First-principles data

[HSE] corundum (aluminium oxide), Mg(Al)–Mg(Al) center, charge +1, spin 3/2, about C1 symmetry, nucleus: Mg with 6 O at 1.90 to 2.28 Å, part of the defect, 2.01 Å from the atom with the most spin (remark: the ground state is unsure; the isotropic part lacks core polarization): principal ²⁵Mg hyperfine value (smallest in size) = 1.34 MHz, principal ²⁵Mg hyperfine value (middle in size) = 1.45 MHz, principal ²⁵Mg hyperfine value (largest in size) = 1.84 MHz
[HSE] cubic indium sesquioxide, Mg(In)–Si(In) center, charge +1, spin 1/2, on the In site with 6 O at a mean 2.18 Å and the In site with 6 O at a mean 2.19 Å, about C1 symmetry, nucleus: Mg with 5 O at 2.06 to 2.15 Å, part of the defect, 2.13 Å from the atom with the most spin (remark: a lower, rearranged state exists; the isotropic part lacks core polarization): principal ²⁵Mg hyperfine value (smallest in size) = 1.80 MHz, principal ²⁵Mg hyperfine value (middle in size) = 2.60 MHz, principal ²⁵Mg hyperfine value (largest in size) = 2.62 MHz